Simulation summary

r²SCAN+rVV10//rev-vdW-DF2 gives the reaction SiCl* + H* → HCl* + Si* on Si-terminated tetragonal MoSi2(112) precovered with 7.3 Si per nm² (1.24 nm² cell) (remark: the same calculation in rev-vdW-DF2 missed its lab check on clean surfaces' barriers; the surface itself rearranges; the layer rearranges into a lower form than its reference; the barrier may be too high, as the path starts above the reactants' lowest state; the search may have missed a lower arrangement of the layer) an activation barrier from reactants adsorbed at infinite separation of 2.29 eV and a reverse activation barrier from the separately adsorbed products of 0.66 eV.